DFT results

PBEsol on HSE06 geometries predicts that Hf on In's site next to interstitial F in bixbyite In2O3 (Ia-3) (charge +1, spin 1/2, on the In site with 6 O at a mean 2.19 Å, about C1 symmetry, nucleus: In with 6 O at 2.09 to 2.23 Å, 2.13 Å from the atom with the most spin) (remark: a lower, rearranged state exists; the isotropic part lacks core polarization) has an A_iso(¹¹⁵In) of -88.9 MHz and an axial hyperfine parameter b for indium-115 (with A∥ = a + 2b) of -1.97 MHz. r2SCAN on HSE06 geometries predicts that the complex formed by an In substitutional on Hf and an In substitutional on Hf in baddeleyite-type HfO2 (charge -1, spin 1/2, about C1 symmetry, nucleus: In with 7 O at 2.11 to 2.31 Å, part of the defect, 2.19 Å from the atom with the most spin, mean of 2 alike) (remark: this charge is never the stable one; the isotropic part lacks core polarization) has an A_iso(¹¹⁵In) of -79.4 MHz and an axial hyperfine parameter b for indium-115 (with A∥ = a + 2b) of -1.32 MHz.